First-principles data

HSE06 hybrid DFT gives a Sn–Mg defect pair (Sn<sub>Si</sub>–Mg<sub>Si</sub>) in α-quartz SiO<sub>2</sub> (charge -1, spin 1/2, about C1 symmetry, nucleus: Si with 4 O at 1.61 to 1.62 Å, 5.42 Å from the atom with the most spin) (remark: HSE06, which gave the structure, may spread the hole too far; the isotropic part lacks core polarization) an isotropic part of the ²⁹Si hyperfine tensor of 0.79 MHz and a ²⁹Si anisotropic hyperfine parameter b (with A∥ = a + 2b) of -0.20 MHz. DD-PBE0 on HSE06 geometries gives a vanadium dopant on a Si site neighboring a P dopant on a C site in 4H-SiC (4H polytype, charge 0, spin 1, on the quasi-cubic site of C and the quasi-cubic site of Si, about C3v symmetry, nucleus: Si with 3 C at 1.86 to 1.88 Å and 1 P at 2.15 Å, 3.72 Å from the atom with the most spin, mean of 3 alike) (remark: the isotropic part lacks core polarization) an isotropic part of the ²⁹Si hyperfine tensor of -10.8 MHz and a ²⁹Si anisotropic hyperfine parameter b (with A∥ = a + 2b) of -1.02 MHz. PBEsol on HSE06 geometries gives a Te–Bi defect pair (Te<sub>Si</sub>–Bi<sub>Si</sub>) in diamond cubic Si (charge 0, spin 1/2, about C3v symmetry, nucleus: Si with 3 Si at 2.33 to 2.34 Å and 1 Te at 2.58 Å, with the most spin, mean of 3 alike) (remark: probably depends on the cell's size; the isotropic part lacks core polarization) an isotropic part of the ²⁹Si hyperfine tensor of -7.10 MHz and a ²⁹Si anisotropic hyperfine parameter b (with A∥ = a + 2b) of -7.54 MHz. r²SCAN on HSE06 geometries predicts that vanadium (V, which isn't a vacancy) on Si's site in beta-Si3N4 (P63/m) (charge -1, spin 1, about Cs symmetry, nucleus: Si with 4 N at 1.68 to 1.75 Å, 2.95 Å from the atom with the most spin) (remark: the isotropic part lacks core polarization) has an isotropic part of the ²⁹Si hyperfine tensor of -14.2 MHz and a ²⁹Si anisotropic hyperfine parameter b (with A∥ = a + 2b) of -0.76 MHz.